Simulation summary

| Crystal | Symmetry | Case | Method | Result |
|---|---|---|---|---|
| PbCdSeTe | R3m | -0.5% isotropic strain within the (0001) plane | PBE | strain normal to the (0001) plane 0.539 % |
| gold (Au) | Im-3m | - | LDA | density of states within about 0.2 eV of the Fermi level 0.268 states/eV per atom; mean Fermi velocity 14.60 10⁵ m/s; elastic constant C11 208.0 GPa; elastic constant C12 210.4 GPa; elastic constant C44 103.9 GPa |
| potassium hexafluorobismuthate (KBiF6) | P4_2/mcm | - | HSE06@PBE | theoretical band gap 5.22 eV |
| Zr7C3N4 | C2/m | - | MACE-MPA-0 (machine-learned potential) | energy of formation -1.43 eV/atom |
| PdPtGeSi | Pm | +2% biaxial strain in (001), no Poisson relaxation | PBEsol | density of states within about 0.2 eV of the Fermi level 0.250 states/eV per atom; energy relative to the unstrained cell 13.00 meV/atom; mean in-plane stress, positive in tension 6.640 GPa |
| Fe-Co-Ni compound Fe2CoNi | P4/mmm | - | PBEsol | density of states within about 0.2 eV of the Fermi level 1.184 states/eV per atom; mean Fermi velocity 2.370 10⁵ m/s; spin polarisation near the Fermi level -75.88 %; largest spin moment on one atom 2.664 μB |
| ordered In0.5Ga0.5S | P4/mmm | - | PBEsol | density of states within about 0.2 eV of the Fermi level 0.357 states/eV per atom |
| Co-Cu-Al compound CoCu3Al4 | P3m1 | - | PBEsol | density 5.592 g/cm³; mean distance to the nearest neighbour 2.538 Å; lattice constant a 2.699 Å; lattice constant c 16.82 Å; mean distance from the Al site to its 12 nearest neighbours 2.707 Å |